Computed values

Compound & System & Method & Closest H(ads)–Mo(surf) contact [Å] & Internal H-H bond length of the adsorbate [Å] \\
\hline
H$_2$ adsorbed on Mo(321) with a precoverage of 2.7 CH$_2$CHCH$_2$ nm⁻² & A = 1.11 nm² & rev-vdW-DF2 & 1.92 & 0.86 \\